DFT results

According to PBE, a Heusler LiPd2Ga(110) slab (Fm-3m) (10.5 Å film) has a density of electronic states g(E) within roughly 0.2 eV on either side of the Fermi level of 0.349 states/eV per atom.

According to WC, an ε-Ti2N(100) slab (P42/mnm) (12.4 Å film) has a density of electronic states g(E) within roughly 0.2 eV on either side of the Fermi level of 0.897 states/eV per atom.

At the r2SCAN level, a Fe5Ni2(100) slab (C2/m) (8.2 Å film) shows a density of electronic states g(E) within roughly 0.2 eV on either side of the Fermi level of 0.816 states/eV per atom, a spin polarisation in the vicinity of the Fermi level of -68.07 % and a maximum local spin moment of 2.896 μB.

At the LDA level, the (001) surface of NiAl2 (Immm) (16.0 Å film) shows a density of electronic states g(E) within roughly 0.2 eV on either side of the Fermi level of 0.475 states/eV per atom.

At the PBE level, PtSeTe (P-3m1) shows a density of electronic states g(E) within roughly 0.2 eV on either side of the Fermi level of 0.383 states/eV per atom.

According to PBE+D3(BJ), a sheet of LaYTe6 (Amm2) (1 layer) has a density of electronic states g(E) within roughly 0.2 eV on either side of the Fermi level of 0.225 states/eV per atom.

At the PBE level, a slab model of the (001) surface of TaSi2 (about 9 Å thick, with Zr for the outermost Ta) shows a density of electronic states g(E) within roughly 0.2 eV on either side of the Fermi level of 0.562 states/eV per atom.

According to PBEsol, a Mn3Sn(0001) slab (P63/mmc) (6.4 Å film) has a density of electronic states g(E) within roughly 0.2 eV on either side of the Fermi level of 1.319 states/eV per atom, a spin polarisation in the vicinity of the Fermi level of -2.22 % and a maximum local spin moment of 2.268 μB.

According to PBEsol, the (010) surface of PdNiSi2 (Pmn21) (21.5 Å film) has a density of electronic states g(E) within roughly 0.2 eV on either side of the Fermi level of 0.347 states/eV per atom.

At the PBEsol level, a W(111) slab (10.0 Å film) shows a density of electronic states g(E) within roughly 0.2 eV on either side of the Fermi level of 0.608 states/eV per atom.

At the PBE level, NbMo (P2/m) shows a density of electronic states g(E) within roughly 0.2 eV on either side of the Fermi level of 0.607 states/eV per atom.

According to LDA, a Ru2Al3(001) slab (I4/mmm) (21.4 Å film) (remark: doubtful) has a density of electronic states g(E) within roughly 0.2 eV on either side of the Fermi level of 0.223 states/eV per atom.